Q: What does r2SCAN give for the (110) facet of tetragonal TaMo$_{2}$Si$_{6}$ (I4/mmm, No. 139)?
A: The work function is 4.09 eV.

Task: estimate the r2SCAN+rVV10 result for the (201) facet of cubic BaIrP (P2$_{1}$3, No. 198).
Answer: work function 3.14 eV

Task: estimate the r2SCAN result for the (10$\bar{1}$) facet of monoclinic Mn$_{2}$Al$_{3}$Ge (C2, No. 5).
Answer: work function 4.24 eV

Q: What does r2SCAN give for the (010) facet of monoclinic Bi$_{4}$Sc$_{2}$In$_{6}$Ga$_{4}$O$_{21}$ (Cm, No. 8)?
A: The work function is 3.84 eV.

Q: What does r2SCAN give for the (001) facet of orthorhombic Tm$_{3}$Mg$_{11}$ (Immm, No. 71)?
A: The work function is 3.30 eV.

Q: What does r2SCAN give for the (114) facet of orthorhombic Fe$_{3}$Pt (Immm, No. 71)?
A: The work function is 4.42 eV.

Task: estimate the LDA result for the (11$\bar{2}$0) facet of trigonal ErMg$_{2}$Hg$_{3}$ (P$\bar{3}$m1, No. 164).
Answer: work function 4.10 eV

Q: What does r2SCAN+rVV10 give for the (001) facet of tetragonal ScGeTe (P4/nmm, No. 129)?
A: The work function is 5.56 eV.

Q: What does r2SCAN give for the (10$\bar{1}$4) facet of rhombohedral SrErS$_{2}$ (R$\bar{3}$m, No. 166)?
A: The work function is 1.77 eV.

Q: What does r2SCAN give for the (111) surface of ScMnNi2 (P4/mmm)?
A: The work function is 3.91 eV.

Task: estimate the r2SCAN result for the (10$\bar{2}$) facet of monoclinic ScWB$_{4}$ (P2/m, No. 10).
Answer: work function 4.28 eV

Q: What does r2SCAN give for the (102) facet of tetragonal Fe$_{5}$RuBe$_{4}$Si$_{6}$ (I4/mmm, No. 139) (spin-restricted)?
A: The work function is 4.72 eV.

Task: estimate the r2SCAN result for the (011) surface of LaIr2B2 (Fddd).
Answer: work function 2.59 eV

Q: What does r2SCAN give for the (310) surface of Ca3MgO (Pm-3m)?
A: The work function is 2.86 eV.

Q: What does r2SCAN give for the (100) facet of orthorhombic HoScHg (Pnma, No. 62)?
A: The work function is 2.75 eV.

Task: estimate the r2SCAN result for the (110) facet of tetragonal LuNiZnSi$_{2}$ (I$\bar{4}$m2, No. 119) (spin-restricted).
Answer: work function 4.26 eV